DFT results

DFT (PBEsol) predicts that orthorhombic osmium diboride has a density of states within about 0.2 eV of the Fermi energy of 0.203 states/eV per atom. DFT (PBEsol) predicts that the neutral B_i defect in face-centered cubic platinum (27 atoms/cell) (remark: doubtful) has a density of states within about 0.4 eV of the Fermi energy of 1.406 states/eV per atom. PET-OMat-S+D3(BJ) (machine-learned potential) predicts that In4Ga2Se3S3 in #8 has a formation energy per atom of -0.52 eV per atom. TPSS predicts that the In_Sn defect (site 2 of 2) in ordered Sn0.25Ge0.75 in #156 (doped with 25% indium) has a calculated HOMO-LUMO gap of 0.000 eV. DFT (PBE) gives a neutral Cu vacancy (site 3 of 4) in InCu7O4 in C2/m (24-atom cell) an average displacement of first-nearest-neighbor atoms away from the defect site of 0.140 Å and a maximum change in position of a host atom of 0.176 Å. DFT (PBEsol) gives the (001) face of Ni3Sn2Bi2 in #12 (15.7 Å thick) a density of states within about 0.2 eV of the Fermi energy of 0.509 states/eV per atom. DFT (PBEsol) gives AgCu2Sn in #63 (remark: without LO-TO splitting) a highest-frequency Γ mode without LO–TO splitting of 200 cm⁻¹. DFT (PBE) predicts that the neutral V_Si defect (site 2 of 3) in open-framework elemental silicon (Si24) (36 atoms/cell) (remark: doubtful) has a M_tot per cell of 0.333 μ_B and a maximum site-projected spin moment of 0.132 μ_B.